Within r2SCAN-D4/SMD//B3LYP-D4, the aqueous oxidation of the Si-H bond of Si(CH3)3-H (a cluster model of hydrogen-rich SiC or SiCO) by HO2⁻ (3 further explicit waters, etchant at 1 mol/L, a second alternative to the lowest path found, multistep oxidation) (remark: this method missed its lab check) is found to have a Gibbs free energy barrier at 25 °C (largest rise from the reactants or any preceding minimum) of 76.8 kJ mol⁻¹.
the solution-phase oxidation by ClO⁻ of the Si–Ge linkage in SiH₂(OH)–GeH₃ (a cluster mimicking SiGe, with water as solvent) (with 3 more explicit water molecules and 1 mol dm⁻³ etchant, oxidation in more than one step, not the most favourable route found) was studied in ωB97M-V/C-PCM//B3LYP-D4 (remark: this method missed its lab check; only the oxidant's O transfer was searched, and its Cl transfer may be much faster; ωB97M-V's barriers for Ge and SiGe are far above those from measured etch rates), where its Gibbs free energy barrier at 25 °C (largest rise from the reactants or any preceding minimum) equals 33.9 kJ mol⁻¹.